At the r2SCAN+rVV10 level, MgSO4·11H2O (P-1) shows an enthalpy of formation of -1.25 eV/atom.
At the r²SCAN level, YSc4Si4 (P212121) shows an enthalpy of formation of -0.85 eV/atom.
According to r²SCAN, LaIrAl5 (P4/mmm) has an enthalpy of formation of -0.62 eV/atom.
At the r2SCAN+rVV10 level, C9H25IN3NaO (C2/m) shows an enthalpy of formation of -0.27 eV/atom.
According to r²SCAN, ScZr2Pt (Immm) has an enthalpy of formation of -0.61 eV/atom.
According to r2SCAN+U+rVV10, K2InVI6 (R3) has an enthalpy of formation of -0.99 eV/atom.
At the r²SCAN level, CsLiZnS2 (I-4m2) shows an enthalpy of formation of -1.34 eV/atom.
At the r2SCAN+rVV10 level, Rb9O2 (P21/m) shows an enthalpy of formation of -0.63 eV/atom.
At the r²SCAN level, MnTi5Se10 (P-1) shows an enthalpy of formation of -1.28 eV/atom.
According to r²SCAN, YAgAu (P4/mmm) has an enthalpy of formation of -0.63 eV/atom.
According to r²SCAN, Zr3Fe2Co (P4/mmm) has an enthalpy of formation of -0.12 eV/atom.
At the r²SCAN level, Ni3Cu4 (I4/mmm) shows an enthalpy of formation of 0.03 eV/atom.